Calculations on Y2Mg3Pd2 (C2/m) with r2SCAN meta-GGA yield an incompressibility of 68 GPa.
With r2SCAN meta-GGA, we obtain for the Sc-Ir-Ag compound Sc6IrAg5 (Immm) an incompressibility of 98 GPa.
With r2SCAN meta-GGA, we obtain for the zinc aluminum chromium sulfide Zn2AlCr3S8 (R-3m) an incompressibility of 95 GPa.
Calculations on BiAgOF2 (Cmcm) with r2SCAN meta-GGA yield an incompressibility of 76 GPa.
With r²SCAN+rVV10, we obtain for the barium indium tin sulfide Ba2InSnS5 (Cmc21) an incompressibility of 43 GPa.
Calculations on the manganese fluoride Mn2F7 (P-1) with r²SCAN+U+rVV10 yield an incompressibility of 23 GPa.
With r2SCAN meta-GGA, we obtain for the hafnium tantalum germanide HfTaGe (P4/nmm) an incompressibility of 168 GPa.
Calculations on the Sc-Au-Ga compound Sc2AuGa3 (P3m1) with r2SCAN meta-GGA yield an incompressibility of 96 GPa.